Calculated properties

Compound & Space group & Theory & Result \\
\hline
SrPt2SnSi & P4/nmm & r2SCAN & resistivity times mean free path along worst axis 38.9 ×10⁻¹⁶ Ω m² \\
cerium rhodium silicide CeRhSi$_{3}$ & I4mm & r2SCAN & unscreened plasma energy of free electrons 2.52 eV; least unscreened plasma energy over polarisations 2.32 eV; lowest plasmon 16.18 eV; plasmonic quality −ε1/ε2 at 633 nm 0.02; sunlight absorbed by an opaque piece 44 %; daylight through a 10 nm film 22 % \\
ScCoSb & P63mc & r2SCAN & theoretical band gap with spin-orbit coupling 0.00 eV \\
potassium copper chromium fluoride KCuCrF$_{6}$ & P2$_{1}$/c & r2SCAN+U shifted to the HSE06 gap & refractive index at long wavelengths 1.50; electronic permittivity 2.26; refractive index at 589 nm 1.52; birefringence at long wavelengths 0.050; birefringence at 589 nm 0.056; Abbe number 48 \\
hafnium titanium indium carbide HfTiInC & P$\bar{3}$m1 & r2SCAN & interband ε2 (0.5 eV) 22; interband ε2 (0.75 eV) 29; interband ε2 (1 eV) 26; interband ε2 (1.25 eV) 18; interband ε2 (1.5 eV) 21; interband ε2 (2 eV) 20 \\
sodium silver manganese chloride Na$_{2}$AgMnCl$_{5}$ & Cmc2$_{1}$ & r2SCAN+U & formation energy -1.58 eV/atom \\
C$_{16}$H$_{10}$O$_{2}$S & P$\bar{1}$ & r2SCAN+rVV10 & bulk over shear modulus 2.45; longitudinal sound speed 3.77 km/s; transverse sound speed 1.94 km/s; mean sound speed 2.17 km/s; Debye temperature 297 K; minimum lattice thermal conductivity 0.90 W/(m K) \\
Na2InAcI6 & R3 & r2SCAN+rVV10 & energy above hull 71 meV/atom; cohesive energy 3.11 eV/atom; density 4.48 g/cm³; formation energy with spin-orbit coupling -1.344 eV/atom \\
Sc$_{2}$PtAg intermetallic & P4/mmm & r2SCAN & mean Bader charge (Sc) 1.62 e; mean Bader charge (Pt) -1.98 e; mean Bader charge (Ag) -1.26 e \\
Ca$_{2}$Zn$_{2}$Ga intermetallic & Immm & r2SCAN & states at the Fermi level 0.38 per eV per atom \\
Bi2AlZr3Hf3 & P-62m, No. 189 & r2SCAN & colour CIELAB (L*) 78; colour CIELAB (a*) -2; colour CIELAB (b*) 11; colour CIELAB (C*) 11 \\
lead(II) hexanoate & P$\bar{1}$ & r2SCAN+rVV10 & electrons per atom (filled shells, Pb 6s) 1.9; band centre from the valence band top (filled shells, Pb 6s) -4.96 eV; electrons per atom (filled shells, Pb 6p) 0.9; band centre from the valence band top (filled shells, Pb 6p) -3.18 eV; electrons per atom (filled shells, H 1s) 0.7; band centre from the valence band top (filled shells, H 1s) -4.41 eV \\
CaYPd5Ge2 & P4/mmm & r2SCAN & field gradient Vzz (Ca) 0.51 ×10²¹ V/m²; field gradient's asymmetry (Ca) 0.00; quadrupole coupling size (Ca) 0.505 MHz; highest NQR line (Ca) 0.108 MHz; field gradient Vzz (Y) -3.75 ×10²¹ V/m²; field gradient's asymmetry (Y) 0.00 \\
Sr2RuZnN & P4/mmm & r2SCAN & unscreened plasma energy of free electrons 4.72 eV; least unscreened plasma energy over polarisations 3.62 eV; lowest plasmon 8.47 eV; plasmonic quality −ε1/ε2 at 633 nm 0.64; sunlight absorbed by an opaque piece 39 %; daylight through a 10 nm film 38 % \\
Tl3WBr8 & Cmc21 & r2SCAN+U+rVV10 & mean Bader basin volume (Tl) 29.7 Å³; mean Bader basin volume (W) 14.2 Å³; mean Bader basin volume (Br) 34.2 Å³ \\
Cs4Au2BiP & Amm2 & r2SCAN+rVV10 & energy above hull 18 meV/atom; cohesive energy 2.66 eV/atom; density 6.33 g/cm³; formation energy with spin-orbit coupling -0.547 eV/atom \\